Simulation summary

one CH4 molecule on free-standing monolayer h-BN with a ten-atom hole (two fused rings) whose 8 rim atoms each carry one H, the relaxed defect's two sides differ, and one is called the upper | rev-vdW-DF2 on r2SCAN+rVV10 geometries (remark: r2SCAN+rVV10 missed its lab check on the few such cases measured) | adsorption energy (in its physisorption well on the upper side, negative if bound): -0.150 eV | adsorption energy (in its physisorption well on the way out below, negative if bound): -0.150 eV
adsorbed AlCl3 on an unsupported WSe2 monolayer, coverage 0.66 per nm², intact | ωB97M-V//r2SCAN+rVV10 (remark: not checked against measurements) | adsorption energy E<sub>ads</sub>, with ½ E(Al<sub>2</sub>Cl<sub>6</sub>) as the adsorbate reference: -0.13 eV
AlMe2Cl adsorbed on α-cristobalite SiO2(101) with 2.4 OSiMe3 and 2.4 OH per nm², coverage 0.61 per nm², intact | RPBE-D3//r2SCAN+rVV10 (remark: not checked against measurements; distant slab atoms move, so it may depend on the cell's size; one of several forms of this termination) | adsorption energy referenced to half a gas-phase [AlMe2Cl]2 molecule: -0.28 eV
atomic silicon on Pd(100), 1.6 Si atoms/nm², most stable site | RPBE on rescaled rev-vdW-DF2 geometries (remark: the same calculation in rev-vdW-DF2 missed its lab check on pure metals) | adsorption energy (Si taken from solid Si, negative if exothermic): -2.15 eV
H-covered GaP(001)-2×2, reaction GaCl(g) → GaCl* (adsorption of a growth species), one H on each dimer, 1.18 nm² cell | HSE06-D3(BJ)//r2SCAN+rVV10 (remark: not checked against measurements) | adsorption energy (negative if bound): -0.92 eV
Ga-adatom-stabilized clean GaN(0001)-(2×2) surface, reaction GaH(g) → GaH* (adsorption of a growth species), 1.05 nm² cell | RPBE//r2SCAN+rVV10 (remark: not checked against measurements) | energy of adsorption (negative when energetically favourable): -2.05 eV
AlMe2Cl adsorbed on bare θ-TaN(0001), ending in Ta, coverage 1.12 per nm², intact | r2SCAN+rVV10 (remark: this method missed its lab check; the surface is metastable, as it has a lower form; at best metastable, as a reacted form is lower in r2SCAN+rVV10) | adsorption energy referenced to half a gas-phase [AlMe2Cl]2 molecule: -1.93 eV
AlCl3/O-terminated TiN(111), the O filling every site of the would-be next N layer, coverage 1.08 per nm², intact | r2SCAN+rVV10 (remark: not checked against measurements; an idealized termination; a bond of the surface opens) | adsorption energy E<sub>ads</sub>, with ½ E(Al<sub>2</sub>Cl<sub>6</sub>) as the adsorbate reference: -0.84 eV
BH<sub>3</sub>/Si(111):H, with each top-layer Si bonded to a single H, coverage 0.87 per nm², intact | RPBE-D3//r2SCAN+rVV10 (remark: not checked against measurements) | adsorption energy E<sub>ads</sub>, with ½ E(B<sub>2</sub>H<sub>6</sub>) as the adsorbate reference: 0.25 eV
AlMe2Cl adsorbed on β-Si3N4(0001) with 6.0 F and 6.0 NH per nm², coverage 0.67 per nm², intact | RPBE-D3//r2SCAN+rVV10 (remark: not checked against measurements) | adsorption energy referenced to half a gas-phase [AlMe2Cl]2 molecule: -0.15 eV
system of one HCl molecule and an unsupported graphene layer with a naphthalene-like C10 unit cut out and each of the 8 rim atoms functionalized with one H | rev-vdW-DF2 on r2SCAN+rVV10 geometries (remark: r2SCAN+rVV10 missed its lab check on the few such cases measured) | physisorption binding energy E<sub>b</sub> (negative for a bound state): -0.255 eV
AlMe2Cl adsorbed on bare amorphous InGaZnO4, coverage 0.86 per nm², intact | RPBE-D3//r2SCAN+rVV10 (remark: not checked against measurements; one small patch, and a learned potential made the glass; at best metastable, as a reacted form is lower in r2SCAN+rVV10) | adsorption energy referenced to half a gas-phase [AlMe2Cl]2 molecule: -1.96 eV
atomic carbon on Ir(100), 1.7 C atoms/nm², most stable site | RPBE on rescaled rev-vdW-DF2 geometries (remark: the same calculation in rev-vdW-DF2 missed its lab check on pure metals; the real surface reconstructs, unlike this one) | reaction energy ΔE for CH<sub>4</sub>(g) + * → C* + 2 H<sub>2</sub>(g) (negative if exothermic): 1.24 eV
one He atom on unsupported monolayer graphene containing a six-atom ring vacancy with substitutional N at its 6 edge sites | RPBE-D3(0) on r2SCAN+rVV10 geometries (remark: r2SCAN+rVV10 missed its lab check on the few such cases measured) | physisorption binding energy E<sub>b</sub> (negative for a bound state): -0.032 eV
single Ar atom on a freestanding h-BN monolayer with one N vacancy, the relaxed defect's two sides differ, and one is called the upper | RPBE-D3(0) on r2SCAN+rVV10 geometries (remark: r2SCAN+rVV10 missed its lab check on the few such cases measured) | adsorption energy (in its physisorption well on the upper side, negative if bound): -0.085 eV
AlCl3 on hydroxylated β-Ga2O3(010) with 5.8 μ1-OH and 5.8 bridging OH per nm², coverage 0.73 per nm², intact | ωB97M-V//r2SCAN+rVV10 (remark: not checked against measurements; at best metastable, as a reacted form is lower in r2SCAN+rVV10) | adsorption energy E<sub>ads</sub>, with ½ E(Al<sub>2</sub>Cl<sub>6</sub>) as the adsorbate reference: -1.92 eV